DFT results

| compound | case | functional | remark | result |
|---|---|---|---|---|
| gas-phase reaction NbCl4(NHtBu) → NbCl4 + NHtBu | - | a collision-limit estimate on r2SCAN-D4//PBE0-D3(BJ) | not checked against measurements | log₁₀ of the upper-bound high-pressure-limit rate coefficient in s⁻¹ at 200 °C -8.4; log₁₀ of the upper-bound high-pressure-limit rate coefficient in s⁻¹ at 300 °C -3.4; log₁₀ of the upper-bound high-pressure-limit rate coefficient in s⁻¹ at 400 °C 0.0 |
| the gas-phase reaction [Hf(NH2)4]2 → 2 Hf(NH2)4 | - | a collision-limit estimate on ωB97M-V//PBE0-D3(BJ) | not checked against measurements | log₁₀ of the upper-bound high-pressure-limit rate coefficient in s⁻¹ at 200 °C 3.0; log₁₀ of the upper-bound high-pressure-limit rate coefficient in s⁻¹ at 300 °C 6.2; log₁₀ of the upper-bound high-pressure-limit rate coefficient in s⁻¹ at 400 °C 8.4 |
| the gas-phase reaction InH3(py) → InH3 + pyridine | py: pyridine | a collision-limit estimate on PBE0-D3(BJ) | not checked against measurements | log₁₀ of the upper-bound high-pressure-limit rate coefficient in s⁻¹ at 200 °C 8.4; log₁₀ of the upper-bound high-pressure-limit rate coefficient in s⁻¹ at 300 °C 9.9; log₁₀ of the upper-bound high-pressure-limit rate coefficient in s⁻¹ at 400 °C 11.0 |
| the gas-phase reaction CoCp(CO)(NCMe) → CoCp(NCMe) + CO | NCMe: acetonitrile | a collision-limit estimate on ωB97M-V//PBE0-D3(BJ) | not checked against measurements; unsure, as CCSD(T) disagrees; a ground state's spin is unsure | log₁₀ of the upper-bound high-pressure-limit rate coefficient in s⁻¹ at 200 °C 8.9; log₁₀ of the upper-bound high-pressure-limit rate coefficient in s⁻¹ at 300 °C 10.6; log₁₀ of the upper-bound high-pressure-limit rate coefficient in s⁻¹ at 400 °C 11.8 |
| gas-phase reaction Mo(C6H6)(CO)3 → Mo(C6H6)(CO)2 + CO | - | a collision-limit estimate on r2SCAN-D4//PBE0-D3(BJ) | not checked against measurements | log₁₀ of the upper-bound high-pressure-limit rate coefficient in s⁻¹ at 200 °C -8.3; log₁₀ of the upper-bound high-pressure-limit rate coefficient in s⁻¹ at 300 °C -3.7; log₁₀ of the upper-bound high-pressure-limit rate coefficient in s⁻¹ at 400 °C -0.4 |
| gas-phase reaction MoBr5 → MoBr4 + Br | - | a collision-limit estimate on ωB97M-V//PBE0-D3(BJ) | not checked against measurements; unsure, as CCSD(T) disagrees | log₁₀ of the upper-bound high-pressure-limit rate coefficient in s⁻¹ at 200 °C 5.8; log₁₀ of the upper-bound high-pressure-limit rate coefficient in s⁻¹ at 300 °C 7.5; log₁₀ of the upper-bound high-pressure-limit rate coefficient in s⁻¹ at 400 °C 8.7 |
| gas-phase reaction W(NtBu)2F2 → W(NtBu)2F + F | - | a collision-limit estimate on r2SCAN-D4//PBE0-D3(BJ) | not checked against measurements | log₁₀ of the upper-bound high-pressure-limit rate coefficient in s⁻¹ at 200 °C -45.1; log₁₀ of the upper-bound high-pressure-limit rate coefficient in s⁻¹ at 300 °C -34.0; log₁₀ of the upper-bound high-pressure-limit rate coefficient in s⁻¹ at 400 °C -26.3 |
| gas-phase reaction ZnMe(NHiPr) → ZnMe + NHiPr | - | a collision-limit estimate on r2SCAN-D4//PBE0-D3(BJ) | not checked against measurements | log₁₀ of the upper-bound high-pressure-limit rate coefficient in s⁻¹ at 200 °C -15.9; log₁₀ of the upper-bound high-pressure-limit rate coefficient in s⁻¹ at 300 °C -9.9; log₁₀ of the upper-bound high-pressure-limit rate coefficient in s⁻¹ at 400 °C -5.7 |
| the gas-phase reaction SnCl2(NH2)2 → SnCl2(NH2) + NH2 | - | a collision-limit estimate on ωB97M-V//PBE0-D3(BJ) | not checked against measurements | log₁₀ of the upper-bound high-pressure-limit rate coefficient in s⁻¹ at 200 °C -14.8; log₁₀ of the upper-bound high-pressure-limit rate coefficient in s⁻¹ at 300 °C -9.0; log₁₀ of the upper-bound high-pressure-limit rate coefficient in s⁻¹ at 400 °C -5.0 |
| gas-phase reaction ZnH(OtBu) → ZnH + OtBu | - | a collision-limit estimate on ωB97M(2)//PBE0-D3(BJ) | not checked against measurements | log₁₀ of the upper-bound high-pressure-limit rate coefficient in s⁻¹ at 200 °C -24.4; log₁₀ of the upper-bound high-pressure-limit rate coefficient in s⁻¹ at 300 °C -17.0; log₁₀ of the upper-bound high-pressure-limit rate coefficient in s⁻¹ at 400 °C -11.8 |
| gas-phase reaction [AlCl2(NEtMe)]2 → 2 AlCl2(NEtMe) | - | a collision-limit estimate on ωB97M-V//PBE0-D3(BJ) | not checked against measurements | log₁₀ of the upper-bound high-pressure-limit rate coefficient in s⁻¹ at 200 °C -9.4; log₁₀ of the upper-bound high-pressure-limit rate coefficient in s⁻¹ at 300 °C -4.1; log₁₀ of the upper-bound high-pressure-limit rate coefficient in s⁻¹ at 400 °C -0.3 |
| the gas-phase reaction SiMe3(acac) → SiMe2(acac) + Me | acac: acetylacetonato | a collision-limit estimate on CCSD(T)//PBE0-D3(BJ) | not checked against measurements | log₁₀ of the upper-bound high-pressure-limit rate coefficient in s⁻¹ at 200 °C -2.2; log₁₀ of the upper-bound high-pressure-limit rate coefficient in s⁻¹ at 300 °C 1.3; log₁₀ of the upper-bound high-pressure-limit rate coefficient in s⁻¹ at 400 °C 3.7 |
| the gas-phase reaction Sn(dmp)2 → Sn(dmp) + dmp | dmp: 3-dimethylaminopropyl | a collision-limit estimate on ωB97M(2)//PBE0-D3(BJ) | not checked against measurements | log₁₀ of the upper-bound high-pressure-limit rate coefficient in s⁻¹ at 200 °C -8.4; log₁₀ of the upper-bound high-pressure-limit rate coefficient in s⁻¹ at 300 °C -3.2; log₁₀ of the upper-bound high-pressure-limit rate coefficient in s⁻¹ at 400 °C 0.5 |
| gas-phase reaction [InCl2(SMe)]2 → 2 InCl2(SMe) | - | a collision-limit estimate on PBE0-D3(BJ) | not checked against measurements | log₁₀ of the upper-bound high-pressure-limit rate coefficient in s⁻¹ at 200 °C 0.8; log₁₀ of the upper-bound high-pressure-limit rate coefficient in s⁻¹ at 300 °C 4.1; log₁₀ of the upper-bound high-pressure-limit rate coefficient in s⁻¹ at 400 °C 6.5 |
| gas-phase reaction AuMe(py) → AuMe + pyridine | py: pyridine | a collision-limit estimate on CCSD(T)//PBE0-D3(BJ) | not checked against measurements | log₁₀ of the upper-bound high-pressure-limit rate coefficient in s⁻¹ at 200 °C 2.9; log₁₀ of the upper-bound high-pressure-limit rate coefficient in s⁻¹ at 300 °C 5.5; log₁₀ of the upper-bound high-pressure-limit rate coefficient in s⁻¹ at 400 °C 7.2 |
| gas-phase reaction Hf(NMe2)3(NEtMe) → Hf(NMe2)2(NEtMe) + NMe2 | - | a collision-limit estimate on ωB97M-V//PBE0-D3(BJ) | not checked against measurements | log₁₀ of the upper-bound high-pressure-limit rate coefficient in s⁻¹ at 200 °C -23.7; log₁₀ of the upper-bound high-pressure-limit rate coefficient in s⁻¹ at 300 °C -16.1; log₁₀ of the upper-bound high-pressure-limit rate coefficient in s⁻¹ at 400 °C -10.7 |
| gas-phase reaction BCl2(NiPr2) → BCl2 + NiPr2 | - | a collision-limit estimate on ωB97M-V//PBE0-D3(BJ) | not checked against measurements | log₁₀ of the upper-bound high-pressure-limit rate coefficient in s⁻¹ at 200 °C -36.3; log₁₀ of the upper-bound high-pressure-limit rate coefficient in s⁻¹ at 300 °C -26.4; log₁₀ of the upper-bound high-pressure-limit rate coefficient in s⁻¹ at 400 °C -19.5 |
| gas-phase reaction SbCl3(NH3) → SbCl3 + NH3 | - | a collision-limit estimate on ωB97M(2)//PBE0-D3(BJ) | not checked against measurements; at the collision or kT/h limit | log₁₀ of the upper-bound high-pressure-limit rate coefficient in s⁻¹ at 400 °C 13.1 |
| gas-phase reaction [AlH2(OEt)]2 → 2 AlH2(OEt) | - | a collision-limit estimate on ωB97M-V//PBE0-D3(BJ) | not checked against measurements | log₁₀ of the upper-bound high-pressure-limit rate coefficient in s⁻¹ at 200 °C -7.2; log₁₀ of the upper-bound high-pressure-limit rate coefficient in s⁻¹ at 300 °C -2.5; log₁₀ of the upper-bound high-pressure-limit rate coefficient in s⁻¹ at 400 °C 0.9 |
| the gas-phase reaction LaCp2(OtBu) → LaCp2 + OtBu | - | a collision-limit estimate on ωB97M(2)//PBE0-D3(BJ) | not checked against measurements | log₁₀ of the upper-bound high-pressure-limit rate coefficient in s⁻¹ at 200 °C -35.5; log₁₀ of the upper-bound high-pressure-limit rate coefficient in s⁻¹ at 300 °C -26.2; log₁₀ of the upper-bound high-pressure-limit rate coefficient in s⁻¹ at 400 °C -19.6 |
| the gas-phase reaction InMe2(iPr) → InMe2 + iPr | - | a collision-limit estimate on ωB97M-V//PBE0-D3(BJ) | not checked against measurements | log₁₀ of the upper-bound high-pressure-limit rate coefficient in s⁻¹ at 200 °C -5.9; log₁₀ of the upper-bound high-pressure-limit rate coefficient in s⁻¹ at 300 °C -1.6; log₁₀ of the upper-bound high-pressure-limit rate coefficient in s⁻¹ at 400 °C 1.5 |
| gas-phase reaction Hf(NMe2)3(OEt) → Hf(NMe2)2(OEt) + NMe2 | - | a collision-limit estimate on PBE0-D3(BJ) | not checked against measurements | log₁₀ of the upper-bound high-pressure-limit rate coefficient in s⁻¹ at 200 °C -21.5; log₁₀ of the upper-bound high-pressure-limit rate coefficient in s⁻¹ at 300 °C -14.3; log₁₀ of the upper-bound high-pressure-limit rate coefficient in s⁻¹ at 400 °C -9.3 |
| gas-phase reaction SiMe2Cl2 → SiMe2Cl + Cl | - | a collision-limit estimate on CCSD(T)//PBE0-D3(BJ) | not checked against measurements | log₁₀ of the upper-bound high-pressure-limit rate coefficient in s⁻¹ at 200 °C -35.0; log₁₀ of the upper-bound high-pressure-limit rate coefficient in s⁻¹ at 300 °C -25.9; log₁₀ of the upper-bound high-pressure-limit rate coefficient in s⁻¹ at 400 °C -19.5 |
| gas-phase reaction GeH3Et → GeH3 + Et | - | a collision-limit estimate on ωB97M-V//PBE0-D3(BJ) | not checked against measurements | log₁₀ of the upper-bound high-pressure-limit rate coefficient in s⁻¹ at 200 °C -14.9; log₁₀ of the upper-bound high-pressure-limit rate coefficient in s⁻¹ at 300 °C -9.0; log₁₀ of the upper-bound high-pressure-limit rate coefficient in s⁻¹ at 400 °C -4.9 |
| gas-phase reaction Ge(tBu)4 → Ge(tBu)3 + tBu | - | a collision-limit estimate on ωB97M-V//PBE0-D3(BJ) | not checked against measurements | log₁₀ of the upper-bound high-pressure-limit rate coefficient in s⁻¹ at 200 °C -6.4; log₁₀ of the upper-bound high-pressure-limit rate coefficient in s⁻¹ at 300 °C -1.5; log₁₀ of the upper-bound high-pressure-limit rate coefficient in s⁻¹ at 400 °C 2.0 |
| gas-phase reaction GaH3(PMe3) → GaH3 + PMe3 | - | a collision-limit estimate on r2SCAN-D4//PBE0-D3(BJ) | not checked against measurements | log₁₀ of the upper-bound high-pressure-limit rate coefficient in s⁻¹ at 200 °C 4.8; log₁₀ of the upper-bound high-pressure-limit rate coefficient in s⁻¹ at 300 °C 6.9; log₁₀ of the upper-bound high-pressure-limit rate coefficient in s⁻¹ at 400 °C 8.4 |
| the gas-phase reaction CaMe2 → CaMe + Me | - | a collision-limit estimate on PBE0-D3(BJ) | not checked against measurements | log₁₀ of the upper-bound high-pressure-limit rate coefficient in s⁻¹ at 200 °C -5.6; log₁₀ of the upper-bound high-pressure-limit rate coefficient in s⁻¹ at 300 °C -1.7; log₁₀ of the upper-bound high-pressure-limit rate coefficient in s⁻¹ at 400 °C 1.0 |
| gas-phase reaction Si(OMe)3(acac) → Si(OMe)2(acac) + OMe | acac: acetylacetonato | a collision-limit estimate on ωB97M-V//PBE0-D3(BJ) | not checked against measurements | log₁₀ of the upper-bound high-pressure-limit rate coefficient in s⁻¹ at 200 °C -12.8; log₁₀ of the upper-bound high-pressure-limit rate coefficient in s⁻¹ at 300 °C -7.2; log₁₀ of the upper-bound high-pressure-limit rate coefficient in s⁻¹ at 400 °C -3.2 |
| gas-phase reaction WCl5(AsH3) → WCl5 + AsH3 | - | a collision-limit estimate on PBE0-D3(BJ) | not checked against measurements; spin-orbit coupling is treated only roughly | log₁₀ of the upper-bound high-pressure-limit rate coefficient in s⁻¹ at 200 °C 11.1; log₁₀ of the upper-bound high-pressure-limit rate coefficient in s⁻¹ at 300 °C 12.1; log₁₀ of the upper-bound high-pressure-limit rate coefficient in s⁻¹ at 400 °C 12.8 |
| gas-phase reaction MgCp(iPr) → MgCp + iPr | - | a collision-limit estimate on ωB97M-V//PBE0-D3(BJ) | not checked against measurements | log₁₀ of the upper-bound high-pressure-limit rate coefficient in s⁻¹ at 200 °C -6.9; log₁₀ of the upper-bound high-pressure-limit rate coefficient in s⁻¹ at 300 °C -2.5; log₁₀ of the upper-bound high-pressure-limit rate coefficient in s⁻¹ at 400 °C 0.6 |
| gas-phase reaction InI2 → InI + I | - | a collision-limit estimate on ωB97M(2)//PBE0-D3(BJ) | not checked against measurements | log₁₀ of the upper-bound high-pressure-limit rate coefficient in s⁻¹ at 200 °C 4.5; log₁₀ of the upper-bound high-pressure-limit rate coefficient in s⁻¹ at 300 °C 6.3; log₁₀ of the upper-bound high-pressure-limit rate coefficient in s⁻¹ at 400 °C 7.6 |
| gas-phase reaction AsF2 → AsF + F | - | a collision-limit estimate on PBE0-D3(BJ) | not checked against measurements | log₁₀ of the upper-bound high-pressure-limit rate coefficient in s⁻¹ at 200 °C -32.0; log₁₀ of the upper-bound high-pressure-limit rate coefficient in s⁻¹ at 300 °C -23.6; log₁₀ of the upper-bound high-pressure-limit rate coefficient in s⁻¹ at 400 °C -17.7 |